Calculations on ordered W₀.₂₅Mo₀.₇₅Te₀.₅S₁.₅ (space group No. 187) with r2SCAN+rVV10 yield a mean Bader atomic volume of tungsten of 13.2 Å3, a mean Bader atomic volume of molybdenum of 13.5 Å3, a mean Bader atomic volume of tellurium of 26.4 Å3 and a mean Bader atomic volume of sulfur of 21.7 Å3.
Calculations on Ba1 In1 Ni2 (space group No. 194) with r²SCAN yield a Ba 5d projected DOS at the Fermi level (states/eV per Ba atom) of 0.38, a Ni 3d projected DOS at the Fermi level (states/eV per Ni atom) of 0.73, an In 5s projected DOS at the Fermi level (states/eV per In atom) of 0.034 and an In 5p projected DOS at the Fermi level (states/eV per In atom) of 0.58.
Calculations on Ge1 Se3 Te1 Zr1 (space group No. 36) with r2SCAN+rVV10 yield an atomic volume of 25.5 Å^3/atom.
Calculations on Gd4 N2 S2 Se1 (space group No. 12) with r²SCAN yield a hole effective mass at 8° from the normal to the ab plane of 0.35 m₀, a hole effective mass along b of 1.6 m₀ and a hole eff. mass (8° from a) of 3.5 m₀.
Calculations on weberite-type La₃TaO₇ with r²SCAN yield a band gap pressure coefficient of -2.6 meV/GPa, a computed ∂Eg/∂(ln V) of 0.38 eV, a computed dE_g^dir/d ln V of 0.00 eV and an incompressibility K of 148 GPa.
Calculations on Fe2Pt3Zn (space group P4/mmm) with r²SCAN yield a bulk modulus of 211 GPa.
With r²SCAN, we obtain for ZrNiAu (space group I4mm) an atomic volume of 16.6 Å^3/atom.
Calculations on Ag3 Mg1 Pd6 (space group No. 11) with r²SCAN yield a ρλ figure of merit along the worst transport axis of 16.1 ×10⁻¹⁶ Ω m².
Calculations on F2 Ge1 H4 N2 (space group No. 12) with r2SCAN+rVV10 yield a ⟨q_Bader⟩(Ge) of 2.44 e, a ⟨q_Bader⟩(N) of -1.36 e, a ⟨q_Bader⟩(H) of 0.46 e and a ⟨q_Bader⟩(F) of -0.78 e.
Calculations on Au1 Sb1 Te1 (space group No. 15) with r2SCAN+rVV10 yield a splitting of the top two valence bands of 0.07 eV.
With r²SCAN, we obtain for F6 Rb2 Si1 (space group No. 225) a 4p orbital population per Rb atom (occupied states) of 6.0, an occupied Rb 4p band centre relative to the VBM of -6.43 eV, a 3p orbital population per Si atom (occupied states) of 0.6, an occupied Si 3p band centre relative to the VBM of -3.67 eV, a 2p orbital population per F atom (occupied states) of 5.7 and an occupied F 2p band centre relative to the VBM of -1.60 eV.
With r²SCAN, we obtain for Ce1 Rh1 Sn2 (space group No. 63) a ⟨q_Bader⟩(Ce) of 1.48 e, a ⟨q_Bader⟩(Rh) of -1.14 e and a ⟨q_Bader⟩(Sn) of -0.17 e.
With r2SCAN+rVV10, we obtain for Cl1 N2 Rb2 (space group No. 12) a magnetic moment of 0.00 μB/atom.
With r²SCAN, we obtain for Ba1 Co1 O1 S1 (space group No. 63) a conduction-band effective mass along a of 1.4 m₀, an electron m* (∥ b) of 1.8 m₀ and a me* along c of 13 m₀.
With r2SCAN+rVV10, we obtain for As2 K2 S6 Sn1 (space group No. 147) a mean Bader atomic volume of potassium of 21.0 Å3, a mean Bader atomic volume of tin of 14.8 Å3, a mean Bader atomic volume of arsenic of 19.9 Å3 and a mean Bader atomic volume of sulfur of 30.1 Å3.
With r2SCAN+U, we obtain for Ra4LuMn3O12 (space group R-3m) a 5d orbital population per Lu atom (occupied states) of 1.4, a barycentre of the filled part of the Lu 5d band referenced to the Fermi energy of -2.71 eV, a 4f orbital population per Lu atom (occupied states) of 13.9, a barycentre of the filled part of the Lu 4f band referenced to the Fermi energy of -2.01 eV, a 3d orbital population per Mn atom (occupied states) of 4.8 and a barycentre of the filled part of the Mn 3d band referenced to the Fermi energy of -3.57 eV.
Calculations on CaS2O7 (space group P-1) with r²SCAN yield an elastic stiffness constant C24 of -6.1 GPa, an elastic stiffness constant C25 of 4.4 GPa, an elastic stiffness constant C26 of -6.2 GPa, an elastic stiffness constant C34 of -3.9 GPa, an elastic stiffness constant C35 of -1.2 GPa and an elastic stiffness constant C36 of -10.8 GPa.
Calculations on Mn1 S5 Ta2 (space group No. 63) with r2SCAN+rVV10 yield a size of the spin moment per manganese atom with spin-orbit interaction included of 2.95 Bohr magnetons.
With r²SCAN, we obtain for As1 S5 Y6 (space group No. 12) an Y 4d projected DOS at the Fermi level (states/eV per Y atom) of 0.70, an As 4s projected DOS at the Fermi level (states/eV per As atom) of 0.005, an As 4p projected DOS at the Fermi level (states/eV per As atom) of 0.11 and a S 3p projected DOS at the Fermi level (states/eV per S atom) of 0.071.
Calculations on BaY4Zn5 (space group P4/mmm) with r²SCAN yield an interband imaginary permittivity ε″ at 0.5 eV of 49, an interband imaginary permittivity ε″ at 0.75 eV of 30, an interband imaginary permittivity ε″ at 1 eV of 19, an interband imaginary permittivity ε″ at 1.25 eV of 18, an interband imaginary permittivity ε″ at 1.5 eV of 18 and an interband imaginary permittivity ε″ at 2 eV of 17.
With r²SCAN, we obtain for Ag1 Ba3 Bi1 O6 (space group No. 167) a ⟨q_Bader⟩(Ag) of 0.53 e, a ⟨q_Bader⟩(Ba) of 1.57 e, a ⟨q_Bader⟩(Bi) of 2.47 e and a ⟨q_Bader⟩(O) of -1.28 e.
With r²SCAN, we obtain for Ga1 Hf1 Ru2 (space group No. 123) an interband imaginary permittivity ε″ at 3 eV of 15 and an interband imaginary permittivity ε″ at 5 eV of 16.
Calculations on Al1 Cs2 Rb1 Sb2 (space group No. 72) with r2SCAN+SOC yield a r²SCAN bandgap including SOC of 1.13 eV.
Calculations on Al1 Hf1 Pd1 (space group No. 62) with r²SCAN yield an E_f of -0.72 eV atom⁻¹.
Calculations on F4 Mn1 Zn1 (space group No. 9) with r2SCAN+U shifted to the HSE06 gap yield an index of refraction along b at a wavelength of 589 nm of 1.54, a refractive index (589 nm, nearly ⊥ ab plane) of 1.54 and a refractive index at 589 nm in a direction 8° from the a axis of 1.55.
Calculations on Mo1 Pd1 V1 (space group No. 129) with r²SCAN yield a saturation magnetisation μ_0M_s of 0.067 T and a spin polarisation at the Fermi level of 37 %.
With r²SCAN, we obtain for Co1 Si1 Ti1 (space group No. 189) a Ti 3d projected DOS at the Fermi level (states/eV per Ti atom) of 0.52, a Co 3d projected DOS at the Fermi level (states/eV per Co atom) of 0.48 and a Si 3p projected DOS at the Fermi level (states/eV per Si atom) of 0.11.
Calculations on Y2Nb3Si4 (space group P21/c) with r²SCAN yield a plasma frequency of 2.36 eV, a √⟨v_F²⟩ of 2.82 ×10⁵ m/s, a product of electrical resistivity ρ and carrier mean free path λ of 26.7 ×10⁻¹⁶ Ω m², a lowest plasma frequency ωp of 2.10 eV, a largest principal plasma frequency of 2.59 eV and a best-axis ρλ of 22.4 ×10⁻¹⁶ Ω m².
With r²SCAN, we obtain for Ag3 In2 Sr2 (space group No. 63) a Sr 4d projected DOS at the Fermi level (states/eV per Sr atom) of 0.47, an Ag 4d projected DOS at the Fermi level (states/eV per Ag atom) of 0.035, an In 5s projected DOS at the Fermi level (states/eV per In atom) of 0.060 and an In 5p projected DOS at the Fermi level (states/eV per In atom) of 0.47.
Calculations on Cs1 N1 O3 (space group No. 59) with r²SCAN yield a band gap pressure coefficient of -11.3 meV/GPa, a computed ∂Eg/∂(ln V) of 0.22 eV, a computed dE_g^dir/d ln V of 0.22 eV and an incompressibility K of 19.0 GPa. As measured, Cs1 N1 O3 (P31) has a bulk modulus of 19.2 GPa.
Calculations on Ca3 In1 Zn2 (space group No. 65) with r²SCAN yield an absorption cross section per unit volume of a small sphere in water from 400 to 700 nm of 28 μm²/μm³ and an absorption cross section per unit volume of a small sphere in water from 700 to 1350 nm of 7.7 μm²/μm³.
Calculations on Co2 O4 Si1 (space group No. 62) with HSE yield a max abs(m) in Co atomic spheres of 2.63 Bohr magnetons. As measured, Co2 O4 Si1 (Pnma) has an ordered moment of 3.35 μB (single crystal, for Co, Co2 site (4c), neutron diffraction).